4H-silicon carbide, pair made of a C-on-Si antisite defect and B substituting for Si, in its lowest form at each charge
functional: DD-r²SCAN
remark: not checked against measurements
algebraically smallest eigenvalue of P<sub>ij</sub>, the elastic dipole tensor, in the 0 charge state (positive if the crystal expands): -23.6 eV
middle principal value of the elastic dipole tensor P<sub>ij</sub> at q = 0 (positive = expands the crystal): -22.3 eV
P<sub>1</sub> in the 0 charge state (elastic dipole principal values ordered P<sub>1</sub> ≥ P<sub>2</sub> ≥ P<sub>3</sub>, positive for dilatation of the crystal): -11.7 eV

alpha-Al2O3 (R-3c), F on O's site next to Ge on Al's site, in its lowest form at each charge
functional: HSE06
remark: the pair may not be bound; not checked against measurements
lowest principal value of the elastic dipole tensor for q = +2, E<sub>F</sub> = E<sub>VBM</sub> (positive = expansive): -0.8 eV
middle eigenvalue of the elastic dipole tensor, charge state +2, E<sub>F</sub> at the valence band maximum (positive for lattice expansion): 4.1 eV
largest elastic dipole eigenvalue at charge +2, Fermi energy at the valence-band maximum (positive if the lattice expands): 17.5 eV

monoclinic hafnium oxide (P2<sub>1</sub>/c, no. 14), pair made of Ca substituting for Hf and C substituting for O, in its lowest form at each charge
functional: HSE06
remark: the supercell may bias an open shell's anisotropy; not checked against measurements
lowest principal value of the elastic dipole tensor for q = -1, E<sub>F</sub> = E<sub>VBM</sub> (positive = expansive): 5.7 eV
middle eigenvalue of the elastic dipole tensor, charge state -1, E<sub>F</sub> at the valence band maximum (positive for lattice expansion): 14.8 eV
largest elastic dipole eigenvalue at charge -1, Fermi energy at the valence-band maximum (positive if the lattice expands): 23.2 eV